With rev-vdW-DF2, we obtain for Sn2Ge2SeS2Te (Pm) (uniaxial strain ∥ [001]: +1.6%, transverse dimensions constant) a theoretical band gap of 0.43 eV.

Calculations on B1 aluminum nitride ([111] axis strained uniaxially by +1%) with PBEsol yield a lowest optical phonon at the zone centre (negative if imaginary) of 452.6 cm⁻¹.

Calculations on ZrTe (P-6m2) with PBEsol yield an energy relative to the Pnma structure of -45.09 meV/atom.

With PET-OMat-S (machine-learned potential), we obtain for a two-dimensional crystal of CoCrSeTe a formation energy of -0.20 eV per atom.

Calculations on MgPbCSe (R3m) with LDA yield a theoretical band gap of 0.00 eV.

Calculations on ZnCdO2 (P4/mmm) with LDA yield a density of states at the Fermi level of 0.046 states/eV per atom.

Calculations on GaCaLiAs2 (P3m1) (biaxial ε∥ = -1.2%, (0001) plane) with PBE yield an energy relative to the unstrained cell of 2.122 meV/atom and a mean in-plane stress, positive in tension of -1.330 GPa.

With TPSS, we obtain for Pd2SrSb2 (I4/mmm) (under 8 GPa) a volume of 21.8 Å³ per atom.